zinc-blende GaSb (space group F4̄3m), Ta incorporated on the Ga sublattice (Ta_{Ga}), 1×10^20 uncharged defects per cm³, each with 2 unpaired electrons; PBEsol (partly with r²SCAN force constants) + T-matrix and Boltzmann transport (remark: the same calculation in r2SCAN missed its lab check; leaves out scattering by the defect's spin or reorientation; the host's gap nearly or wholly closes in this functional; sensitive to a small gap between the defect's levels); LTC at 300 K with the defect modelled solely by its mass difference ΔM 18.1 W m⁻¹ K⁻¹; lattice thermal conductivity at 300 K with defect scattering from force-constant changes only 16.4 W m⁻¹ K⁻¹
zinc-blende InP (space group F4̄3m), interstitial Na atom (Naᵢ), [defect] = 1×10²⁰ cm⁻³, q = +1, ignoring scattering from mobile carriers; HSE06 (partly with r²SCAN force constants) + T-matrix and Boltzmann transport (remark: the same calculation in r2SCAN missed its lab check on dopants that give free carriers; the defect's scattering is probably a little low); lattice thermal conductivity at 300 K with defect scattering from force-constant changes only (defect mass neglected) 40.6 W m⁻¹ K⁻¹
c-In₂O₃, interstitial Ni atom (Niᵢ), defect charge +2, spin moment 2 μ_B, phonon-electron scattering not included; PBEsol (partly with r²SCAN force constants) + T-matrix and Boltzmann transport (remark: the same calculation in r2SCAN missed its lab check on dopants that give free carriers; the defect's scattering is probably a little low; leaves out scattering by the defect's spin or reorientation); κ_ph (T = 300 K, n_def = 1 × 10¹⁷ cm⁻³) 12.8 W m⁻¹ K⁻¹; lattice thermal conductivity κ_L (300 K, 1e18 defects/cm³) 12.8 W m⁻¹ K⁻¹; phonon thermal conductivity at 300 K and a defect density of 1 × 10¹⁹ cm⁻³ 12.5 W m⁻¹ K⁻¹; κ_L at 300 K with 1 × 10²⁰ defects/cm³ 10.5 W m⁻¹ K⁻¹; 300 K lattice thermal conductivity at a defect density of 1E21 cm-3 6.29 W m⁻¹ K⁻¹
wurtzite GaN (space group P63mc), Si on N's site, neutral, 1 unpaired electron, 1e20 defects/cm³, averaged over directions; HSE06 (partly with r²SCAN force constants) + T-matrix and Boltzmann transport (remark: the same calculation in r2SCAN missed its lab check; leaves out scattering by the defect's spin or reorientation; the change in the bonds probably reaches beyond the atoms calculated; from a small supercell, whose images affect the defect strongly); LTC at 300 K with the defect modelled solely by its mass difference ΔM 233 W m⁻¹ K⁻¹; lattice thermal conductivity at 300 K with defect scattering from force-constant changes only 74.3 W m⁻¹ K⁻¹
rutile GeO₂, interstitial B atom (Bᵢ), defect charge +3, conc. 1E20 cm-3, w/o free-carrier scattering, directional avg.; HSE06 (partly with r²SCAN force constants) + T-matrix and Boltzmann transport (remark: the same calculation in r2SCAN missed its lab check on dopants that give free carriers; the defect's scattering is probably a little low); lattice thermal conductivity at 300 K with defect scattering from force-constant changes only (defect mass neglected) 37.8 W m⁻¹ K⁻¹
wurtzite InN (space group P6₃mc), B incorporated on the In sublattice (B_{In}), charge state +1, 1 unpaired electron, off-centre B, no phonon scattering by free carriers, 1×10^20 cm^-3 defects, averaged over crystal directions; r²SCAN + T-matrix and Boltzmann transport (remark: this method missed its lab check on dopants that give free carriers; leaves out scattering by the defect's spin or reorientation); LTC at 300 K with the defect modelled solely by its mass difference ΔM 68.4 W m⁻¹ K⁻¹
wurtzite AlN, Ce incorporated on the Al sublattice (Ce_{Al}), neutral defect, S = 1/2, directionally averaged; HSE06 (partly with r²SCAN force constants) + T-matrix and Boltzmann transport (remark: the same calculation in r2SCAN missed its lab check; leaves out scattering by the defect's spin or reorientation); κ_ph (T = 300 K, n_def = 1 × 10¹⁷ cm⁻³) 336 W m⁻¹ K⁻¹; lattice thermal conductivity κ_L (300 K, 1e18 defects/cm³) 314 W m⁻¹ K⁻¹; phonon thermal conductivity at 300 K and a defect density of 1 × 10¹⁹ cm⁻³ 241 W m⁻¹ K⁻¹; κ_L at 300 K with 1 × 10²⁰ defects/cm³ 108 W m⁻¹ K⁻¹; 300 K lattice thermal conductivity at a defect density of 1E21 cm-3 28.5 W m⁻¹ K⁻¹
ZnTe (space group F-43m), In on Zn's site, charge +1, no free-carrier scattering, 1e20 defects/cm³; PBEsol (partly with r²SCAN force constants) + T-matrix and Boltzmann transport (remark: the same calculation in r2SCAN missed its lab check on dopants that give free carriers; the defect's scattering is probably a little low; the change in the bonds probably reaches beyond the atoms calculated); lattice thermal conductivity at 300 K with a boundary scattering length of 20 nm 2.68 W m⁻¹ K⁻¹; lattice thermal conductivity at 300 K with a boundary scattering length of 100 nm 5.63 W m⁻¹ K⁻¹; lattice thermal conductivity at 300 K with a boundary scattering length of 1000 nm 11.7 W m⁻¹ K⁻¹